DFT results

Hf2Si (P63/mmc) was studied in r2SCAN, where its Fermi-level DOS including spin-orbit effects equals 0.29 per eV per atom and its spin-orbit-corrected cohesive energy E_coh equals 6.05 eV/atom.
Ca2Ir2ZnIn3 (Cm) was studied in r2SCAN, where its Fermi-level DOS including spin-orbit effects equals 0.47 per eV per atom.
Within r2SCAN, Mg16Al12Sn (Cm) is found to have a Fermi-level DOS including spin-orbit effects of 0.36 per eV per atom.
Hf4NbN5 (I4/m) was studied in r2SCAN, where its Fermi-level DOS including spin-orbit effects equals 0.22 per eV per atom and its spin-orbit-corrected cohesive energy E_coh equals 7.19 eV/atom.
Nb2PTe2 (R-3m) was studied in r2SCAN+rVV10, where its Fermi-level DOS including spin-orbit effects equals 0.43 per eV per atom.
Within r2SCAN, Ag3Bi4S8 (C2/m) is found to have a Fermi-level DOS including spin-orbit effects of 0.35 per eV per atom.
Within r2SCAN, Sc2Re3Al (P63/mmc) is found to have a Fermi-level DOS including spin-orbit effects of 0.63 per eV per atom.
Within r2SCAN, Hf2VAuN (P4/mmm) is found to have a Fermi-level DOS including spin-orbit effects of 0.32 per eV per atom.
Within r2SCAN+rVV10, Nd4BI3Cl2 (C2/m) is found to have a Fermi-level DOS including spin-orbit effects of 0.39 per eV per atom.
Within r2SCAN, FePdPt (C2/c) is found to have a Fermi-level DOS including spin-orbit effects of 0.50 per eV per atom.
TiRhIrIn (F-43m) was studied in r2SCAN, where its Fermi-level DOS including spin-orbit effects equals 0.54 per eV per atom.
Within r2SCAN, TiTa2B6 (P6/mmm) is found to have a Fermi-level DOS including spin-orbit effects of 0.24 per eV per atom and a spin-orbit-corrected cohesive energy E_coh of 7.17 eV/atom.
CoZnSb (Pnma) was studied in r2SCAN, where its Fermi-level DOS including spin-orbit effects equals 0.61 per eV per atom.
Within r2SCAN, Hf2NiCu3In2 (P3m1) is found to have a Fermi-level DOS including spin-orbit effects of 0.34 per eV per atom.
Within r2SCAN, MgZrSb (I4/mmm) is found to have a Fermi-level DOS including spin-orbit effects of 0.47 per eV per atom.
NiInTaSe3 (P21/m) was studied in r2SCAN, where its Fermi-level DOS including spin-orbit effects equals 0.11 per eV per atom.